{"formula": "amorphous HfO2 with 6.7 OH per nm²", "case": "reaction O-[C3H9Si]* + HfCpCl3 → O-Hf(C5H5)Cl2* + [C3H9Si]Cl (HfCpCl3 = trichloro(cyclopentadienyl)hafnium) at a full inhibitor layer of (dimethylamino)trimethylsilane (bound by SiMe3(NMe2) + H* → SiC3H9* + C2H7N; 2.5 per nm²), 1.19 nm² cell, gas at 10 Pa", "xc": "transition-state theory on rev-vdW-DF2//r2SCAN+rVV10", "remark": "not checked against measurements; one patch of a glass that a learned potential made; with estimated vibrations", "lg(k/s⁻¹) for the reaction starting from the adsorbed state, 250 °C": -11.7}
{"formula": "Cu(111) (clean surface)", "case": "reaction Ru(tmm)(CO)3 → Ru(tmm)(CO)2* + CO* (Ru(tmm)(CO)3 = tricarbonyl(trimethylenemethane)ruthenium) at a full inhibitor layer of benzenethiol (bound by PhSH → C6H5S* + ½ H2; 5.4 per nm²), less one molecule per cell,, 1.48 nm² surface unit cell, gas-phase pressure of 10 Pa", "xc": "transition-state theory on optB88-vdW//r2SCAN+rVV10", "remark": "not checked against measurements; a higher saddle may lie on the way; a lower path may exist; the inhibitors move aside, over an unknown barrier; with estimated vibrations", "lg(k/s⁻¹) for the reaction starting from the adsorbed state, 250 °C": -27.1}
{"formula": "clean TiN(100)", "case": "reaction CCTBA → Co2(CO)5(C6H10)* + CO* (CCTBA = dicobalt hexacarbonyl tert-butylacetylene) at a full inhibitor layer of butanethiol (bound by BuSH → C4H9S* + ½ H2; 5.6 per nm²), less one molecule per cell,, 1.78 nm² surface unit cell, gas-phase pressure of 10 Pa", "xc": "transition-state theory on optB88-vdW//r2SCAN+rVV10", "remark": "not checked against measurements; from a constrained structure, not a true saddle; its electronic state is in doubt; the reference layer relaxed to a lower form; with estimated vibrations", "lg(k/s⁻¹) for the reaction starting from the adsorbed state, 250 °C": -34.2}
{"formula": "methylated amorphous SiO2 (a model of SiOCH), with 2.8 Si-CH3 and 1.4 OH per nm²", "case": "reaction O-[C3H9Si]* + Al(iBu)3 → O-Al(iBu)2* + [C3H9Si]iBu (Al(iBu)3 = triisobutylaluminium) at a full inhibitor layer of (dimethylamino)trimethylsilane (bound by SiMe3(NMe2) + H* → SiC3H9* + C2H7N; 0.7 per nm²), 1.45 nm² cell, gas at 10 Pa", "xc": "transition-state theory on ωB97M-V//r2SCAN+rVV10", "remark": "not checked against measurements; one patch of a glass that a learned potential made; the slab may have a lower form; with estimated vibrations", "lg(k/s⁻¹) for the reaction starting from the adsorbed state, 250 °C": -5.6}
{"formula": "bare W(110)", "case": "reaction [C6H5N]H* + LaCp3 → [C6H5N]La(C5H5)2* + CpH (LaCp3 = tris(cyclopentadienyl)lanthanum) at a full inhibitor layer of aniline (bound by aniline → C6H6N* + ½ H2; 2.7 per nm²), 1.48 nm² cell, gas at 10 Pa", "xc": "transition-state theory on rev-vdW-DF2//r2SCAN+rVV10", "remark": "not checked against measurements; with estimated vibrations", "lg(k/s⁻¹) for the reaction starting from the adsorbed state, 250 °C": -1.7}